First-principles data

[hybrid DFT (HSE06)] (001) silicon with a nitrided SiO₂ dielectric, added F atom (bonded to 1 Si at 1.58 Å; 5.1 Å into the amorphous SiO2 from the interface) at a Si dangling bond (backed by three O) with added F (charge 0; 5.6 Å into the amorphous SiO2 from the interface) in a stack (remark: one small model of the interface): q_IAO(F) in the ground state = -0.54 e